Computed values

Within PBEsol+DMFT at 600 K with a fixed double counting, paramagnetic, Y2Co11Ni6 (space group R-3m, rhombohedral) (double counting: fixed, kelvin: 600) is found to have a DMFT gap in the paramagnetic phase of 0.0 eV, a m*/m_band (DMFT) of 2.2, a DMFT electronic specific heat coefficient per formula unit of 317.5 mJ/(mol K²), a largest long-lived local moment along one axis in paramagnetic DMFT of 1.0 Bohr magnetons and a max. local √⟨m_z²⟩ (DMFT) of 1.65 Bohr magnetons.
KInTe2 (space group I4/mcm, tetragonal) was studied in r2SCAN, where its crystal density equals 4.83 g/cm^3, its energy relative to competing phases equals -76 meV atom⁻¹ and its cohesion energy equals 2.84 eV/atom.
Within r2SCAN, LiSiBO4 (space group C2221) is found to have a r2SCAN high-frequency relative permittivity of 2.63.
Rh2Pt4GeSi (space group Cm, monoclinic) was studied in r2SCAN, where its crystal density equals 15.50 g/cm^3, its energy relative to competing phases equals 20 meV atom⁻¹, its cohesion energy equals 5.72 eV/atom and its density of states at the Fermi level equals 0.79 per eV per atom.
BaCuSb (space group P63/mmc, hexagonal) was studied in PBE, where its crystal density equals 6.04 g/cm^3, its energy relative to competing phases equals -43 meV atom⁻¹, its cohesion energy equals 3.42 eV/atom and its density of states at the Fermi level equals 0.09 per eV per atom.
LiCa4 (space group R-3m) was studied in r²SCAN+rVV10, where its formation energy from the elements equals 0.05 eV/atom.
Within r2SCAN, MnGeN2 (space group Pna21, orthorhombic) is found to have a maximal altermagnetic spin-splitting energy of 0.13 eV, an average altermagnetic spin splitting of 0.022 eV and a stabilization energy of the best altermagnetic state over the best non-altermagnetic state of 224.1 meV per magnetic atom.
Ac3Au3Sb4 (space group I-43d, cubic) was studied in r2SCAN, where its crystal density equals 10.23 g/cm^3, its energy relative to competing phases equals -90 meV atom⁻¹ and its cohesion energy equals 4.18 eV/atom.
Within r2SCAN, Sc2Ni3GeSi4 (space group Ibam, orthorhombic) is found to have a bulk modulus B of 147 GPa.
Cs3TlSn4 (space group Ama2) was studied in PBE, where its total magnetic moment per atom equals 0.00 μB/atom.
Within r2SCAN, Re2CuSnSb4 (space group I-42m, tetragonal) is found to have a formation energy from the elements of 0.72 eV/atom.
Within r2SCAN, CsLiZnO2 (space group I-4m2, tetragonal) is found to have a total magnetic moment per atom of 0.00 μB/atom.
Within PBE, GdAu4In3 (space group Im-3m, cubic) is found to have a cell volume per atom of 22.0 Å^3/atom.
Within r²SCAN+U, SrNiSi2O6 (space group I4/m) is found to have a formation energy from the elements of -2.69 eV/atom.
P2NBr7 (space group C2, monoclinic) was studied in HSE06, where its calculated band gap equals 2.42 eV.
NaNi3O6 (space group C2/m, monoclinic) was studied in r2SCAN, where its crystal density equals 4.23 g/cm^3 and its cohesion energy equals 4.29 eV/atom.